Computed values

When orthorhombic Ga3PAsSb (Imm2) (+2.4% [001] uniaxial strain, lateral dimensions fixed) is calculated with HSE06@PBE, the calculated direct gap Eg,dir is 0.818 eV.
When Sr2ZrTiO6 (P4/mmm) is calculated with PBEsol, the a-axis lattice constant is 4.030 angstrom, the c-axis lattice parameter is 7.998 angstrom, the crystallographic density Dx is 5.246 g/cm^3, the mean nearest-neighbour distance is 2.134 angstrom and the minimum distance from Ti to any other atom is 1.912 angstrom.
We ran LDA on BaPbHf2O6 (P4/mmm) (+2.25% shear strain between [110] and [001]) (remark: doubtful) and found that its directionally averaged hole effective mass (harmonic mean) is 1.492 m_0.
We ran rigid-ion Morse (force field) on Sr2TiSnO6 (I4/m) (-1.5% biaxial strain in the (100) plane) (remark: doubtful) and found that its volume is 12.5 Å³/atom.
When trigonal CdZn3S3Se (P3m1) ((0001)-plane biaxial strain: +3%) is calculated with PBEsol, the min. optical phonon freq. at Γ (imag. as negative) is 40.62 1/cm.
When rhombohedral Mg2GeSiO6 (R3) ((0001)-plane biaxial strain: -2%) is calculated with PBEsol, the mean in-plane stress σ∥ (positive = tensile) is -10.51 GPa.
We ran SevenNet-0 (machine-learned potential) on Mg3HgO4 (P2/m) and found that its G_VRH is 45.83 GPa, its polycrystalline Young's modulus (Hill) is 124.5 GPa, its Poisson's ratio (Hill) is 0.358, its vL (polycrystal) is 5.741 km/s, its transverse sound velocity vt of the polycrystalline aggregate is 2.699 km/s and its Debye temperature from elastic constants is 405.0 K.
We ran optB86b-vdW on InAl7 (P4/mmm) and found that its volume is 17.7 Å³/atom.
We ran PBE on tetragonal KNaPbN2 (P-4m2) (-0.75% uniaxial strain parallel to [110]) and found that its mean strain normal to the load axis is 0.132 %.
When monoclinic ordered Ge0.5Si0.5O2 (C2) is calculated with PBEsol, the electron effective mass is 0.61 m_0.
When SnGeSi2O8 (Pmmm) (+1.6% uniaxial strain along [010]) is calculated with MACE-MPA-0+D3(BJ) (machine-learned potential), the E_strain is 3.388 meV per atom and the uniaxial stress σ (positive in tension) is 6.982 GPa.
We ran PW91 on orthorhombic AgCu3In2 (Amm2) ((001)-plane biaxial strain: +2.4%) and found that its N(E) within ~0.2 eV of EF is 0.269 states/eV per atom.